Simulation summary

Formula & Space group & Case & Method & Remark & Result \\
\hline
GaAl₃P₄ & P-43m & tantalum atom occupying an aluminum lattice site (Ta_Al), alloy with ordered site occupancies & r²SCAN with HSE06 band edges & such peaks were too low in GaN & photoluminescence peak energy for radiative recombination of a valence-band hole with the defect in charge state 0 1.16 eV \\
MgZn₇Se₈ & F-43m & antimony atom occupying a magnesium lattice site (Sb_Mg), alloy with ordered site occupancies & r²SCAN with HSE06 band edges & such peaks were too low in GaN & peak photon energy emitted if electron capture by the +2 charge state is radiative 1.65 eV \\
InAl3P4 & P-43m & interstitial Si, an ordered alloy & r²SCAN with HSE06 band edges & a lower state may be missing; the guest may have taken a host atom's site; such peaks were too low in GaN & peak photon energy emitted if electron capture by the +1 charge state is radiative 0.87 eV \\
wurtzite cadmium monosulfide & - & platinum atom occupying a cadmium lattice site (Pt_Cd) & r²SCAN+rVV10 with HSE06 band edges & such peaks were too low in GaN & peak photon energy emitted if electron capture by the +1 charge state is radiative 0.99 eV \\